Simulation summary

optB88-vdW gives La2AuGe (Amm2) (using the La2RhGe cell parameters) a density of states within about 0.2 eV of the Fermi energy of 0.756 states/eV per atom and an average Fermi velocity of 2.930 10⁵ m/s.
HSEsol gives Sr2CuZn (R3m) (ε_[11-20] = +2.4%, uniaxial) a calculated electronic band gap of 0.00 eV.
SCAN+rVV10 predicts that Ti3GaC (Pm-3m) has an average volume per atom of 14.1 A^3/atom.
rev-vdW-DF2 gives PSeCl (R3m) a volumetric mass density of 3.615 g cm⁻³, an average nearest-neighbour interatomic distance of 2.550 Å, a lattice parameter a of 3.582 Å, a unit cell dimension c of 18.03 Å and an average distance from the P site to its 6 nearest neighbors of 2.572 Å.